Calculated properties

formula & symmetry & system & functional & remark & result \\
\hline
surface reaction RhF$_6$_ads → RhF$_5$_ads + F_ads on Rh(111) with 6.0 × 10¹⁴ cm⁻² of preadsorbed CH$_3$ & - & lateral cell area: 1.01 nm² & RPBE//rev-vdW-DF2 & the search may have missed a lower arrangement of the layer; any barrier to entering the layer is left out & transition-state energy relative to the gas-phase reactant -2.30 eV \\
MgO & Fm-3m & Ag on Mg's site, net spin 1 μB at charge 0 and 0 μB at charge -1 & r²SCAN + one-dimensional multiphonon theory with HSE06 coupling & from an extrapolated curve; other routes probably dominate; depends on where the coupling is taken; such values missed their lab check badly, and real capture can be far faster & σ$_p$ (direct multiphonon, 300 K, q = -1) 3.2e-20 cm² \\
In–P oxidation by H$_2$O$_2$(aq) in InP modeled as the In(OH)$_2$(H$_2$O)-PH$_2$ cluster & - & 4 further explicit waters, etchant at 1 mol/L, a second alternative to the lowest path found, multistep oxidation & ωB97M-V/C-PCM//B3LYP-D4 & this method missed its lab check; probably too high, as this functional overestimates saddles with a long O-O bond; the metal has fewer neighbors than in many solids, so may react far more easily than its film; the metal may hold too few waters; ωB97M-V's barriers on metals are below measured ones & ΔG‡(25 °C, largest rise from reactants or any earlier minimum) 135.5 kJ mol⁻¹ \\
oxidative addition Ru(tmm)(CO)$_2$(g) + SiHCl$_3$(g) → RuH(SiCl$_3$)(tmm)(CO)$_2$(g) & - & tmm: trimethylenemethane & ωB97M-V//ωB97X-D3(BJ) & this method missed its lab check on transition metals' reaction enthalpies; a species has a lower, rearranged form; the bond is only partly broken in the product & H(products) − H(reactants) at 298 K -132.4 kJ mol⁻¹; Gibbs free energy of reaction at 100 °C and 1 bar -63.8 kJ mol⁻¹; Gibbs free energy of reaction at 200 °C and 1 bar -44.7 kJ mol⁻¹; Gibbs free energy of reaction at 300 °C and 1 bar -25.7 kJ mol⁻¹; Gibbs free energy of reaction at 400 °C and 1 bar -6.8 kJ mol⁻¹ \\
Bi/Mg(0001) (single adatom) & - & - & GGA-PBEsol & the same calculation in r2SCAN+rVV10 missed its lab check on barriers & lowest-barrier direction's hop activation energy 0.097 eV \\
gas-phase dissociative electron attachment e⁻ + Mn(EtCp)(OH) → Mn(EtCp) + OH⁻ & - & - & ωB97M-V//ωB97X-D3(BJ) & not checked against measurements & thermochemical reaction threshold ΔE(0 K) 2.58 eV \\
the gas-phase ion-pair formation e⁻ + Fe(C6H6)(C4H6) → Fe(C6H6)⁻ + 1,3-C4H6⁺ + e⁻ & - & ligand: butadiene & PBE0-D3(BJ)//ωB97X-D3(BJ) & not checked against measurements; the double hybrid and the other functionals disagree; a ground state's spin is unsure & thermochemical reaction threshold ΔE(0 K) 10.30 eV \\
non-crystalline In$_2$O$_3$ & - & O atom (bonded to 3 In; 3.49 Å from the defect) at interstitial H (charge +1; as a hydroxyl; nearest metals In at 2.7 Å, In at 2.7 Å, In at 2.7 Å, In at 3.2 Å and In at 3.8 Å) & r²SCAN & such values missed their lab check; a learned potential made the glass; the structure isn't a minimum in HSE06 & oxygen-17 quadrupolar coupling C_Q 6.36 MHz; asymmetry η$_Q$ of the quadrupole coupling tensor 0.18 \\